- YNi2In in P63/mmc: MACE-MPA-0 (machine-learned potential) formation energy from the elements -0.39 eV per atom
- Cs2KRbMg2Cd2Sb4 in Fmm2: HSE formation energy from the elements -0.58 eV per atom
- PtGaGe in F-43m, (110) surface, 8.4 Å film: HSE (remark: doubtful) density of states within about 0.2 eV of the Fermi energy 0.434 states/eV per atom
- Ba2AuGa3Ge4 in P-4m2, neutral Ga monovacancy (5-fold site), 40-atom cell: r2SCAN+SOC density of states within about 0.4 eV of the Fermi energy 0.330 states/eV per atom
- Ru2Rh in P3m1: WC+SOC density of states within about 0.4 eV of the Fermi energy 0.969 states/eV per atom
- PbFe2HfO6 in Amm2, H substituting for O (next to 1 Fe and 1 Hf), 16.7% H: r²SCAN (remark: not the ground state; doubtful: two programs disagree under PBEsol) calculated largest energy gap near the Fermi level 0.856 eV
- Sc6AsS5 in C2/m, (010) surface, 5.5 Å film: r2SCAN+rVV10 E_vac − E_F 2.78 eV
- CsLiCdO2 in P-1, (010) surface, 5.6 Å film: HSE calculated direct band gap 2.621 eV
- Cs2Sb in Pnma, (010) surface, 9.5 Å film: r2SCAN+D3(BJ)-ATM (remark: doubtful: the k-mesh, or the interpolation on it, may be too coarse) IP 1.64 eV
- Ta3NbCo2Si4 in C2: PET-OMat-S (machine-learned potential) volume 14.1 Å3/atom
- Sr2CaPt4Ga3 in P-4m2, neutral Sr vacancy, 30-atom cell: HSE density of states within about 0.4 eV of the Fermi energy 0.387 states/eV per atom
- Ag5SnSe6 in C2/m, neutral Se-on-Ag antisite defect (site 3 of 3), 36-atom cell: r2SCAN+rVV10 density of states within about 0.4 eV of the Fermi energy 0.391 states/eV per atom
- zinc-blende SnC in F-43m: r²SCAN lattice parameter along the a axis 5.052 angstrom, ρ_calc 6.736 g cm⁻³, ⟨d_NN⟩ 2.187 angstrom, C–neighbour distance averaged over the 4 closest atoms 2.187 angstrom
- YCuSTe in P21/c: HSE volume 21.6 Å3/atom
- Ca2Rh4Sn3Sb in C222, Ga dopant on a Sn site (4-fold site), 1 in 9: r²SCAN energy of substitution -0.34 eV
- MgScAu4Al2 in R-3m, neutral Al-on-Au antisite defect (next to 4 Al, 6 Au, 3 Mg and 1 Sc), 32-atom cell: WC density of states within about 0.4 eV of the Fermi energy 0.374 states/eV per atom
- Ga2S3 in Cmc21, 2D sheet, 1 layer: r2SCAN+D3(BJ) calculated E_gap 2.37 eV [experiment: bulk Ga2S3 (Cc): band gap = 3.2 eV]
- ZrNbN in P4/nmm, (100) surface, 6.6 Å film: r²SCAN density of states within about 0.2 eV of the Fermi energy 0.681 states/eV per atom
- ZnPS3 in P-1, 2D sheet, 2 layers: TM IP 6.41 eV
- K3RbLi4Te4 in I4mm: PET-OMat-S (machine-learned potential) volume 31.1 Å3/atom
- NaAlSe2 in C2/m, (001) surface, 16.9 Å film: GGA-PBEsol E_vac − E_CBM 3.65 eV
- Hf5In in P4/mmm, Sc dopant on a Hf site (site 3 of 3), 1 in 20: GGA-PBEsol density of states within about 0.4 eV of the Fermi energy 1.059 states/eV per atom
- TiIrZnGa in F-43m, (110) surface, 12.9 Å film: r2SCAN+SOC calculated E_gap 0.00 eV
- Y5AuTe4 in I4/m, (001) surface, 12.1 Å film: r²SCAN (remark: doubtful) density of states within about 0.2 eV of the Fermi energy 0.496 states/eV per atom
- Mn3Ga2Al2, (100)-oriented slab, about 8 Å thick (on the ordered crystal's own axes): PBEsol+DMFT largest long-lived d-shell local moment in the paramagnetic state 3.265 Bohr magnetons, max. instantaneous d moment 3.454 Bohr magnetons
- BaSi2 in P6/mmm, Cs dopant on a Ba site, 4.17% Cs: HSE density of states within about 0.4 eV of the Fermi energy 0.435 states/eV per atom
- ZrPd2Si2 in I4/mmm, neutral Si monovacancy, 25-atom cell, from the pure elements: PET-MAD-S 1.6 (machine-learned potential) formation energy E_f 1.79 eV
- Sc2Sb2Se3S3 in Pm: PET-OMat-S+D3(BJ) (machine-learned potential) Voigt–Reuss–Hill shear modulus 18.49 GPa, aggregate Young's modulus Y (VRH) 47.62 GPa, highest zone-center phonon frequency of the computed cell 299.1 cm⁻¹, energy relative to the composition-weighted average of ScSbSe3 and ScSbS3 in their P21/m forms 9.160 meV atom⁻¹, ν_VRH 0.287
- Nb3Rh in Pm-3n: r²SCAN density of states within about 0.4 eV of the Fermi energy 0.821 states/eV per atom
- BaZn2Si2O7 in Cmcm, Sb dopant on a Si site, 1 in 4: r²SCAN net μ_spin per cell 1 Bohr magnetons, max. atomic spin moment m_s 0.221 Bohr magnetons
- CoNiAs in P-62m, neutral Ni-on-As antisite defect (next to 3 Co and 6 Ni), 27-atom cell, from the pure elements: r²SCAN (remark: doubtful) formation energy E_f 1.40 eV
- KCa2BiO5 in Immm: HSE volume 15.4 Å3/atom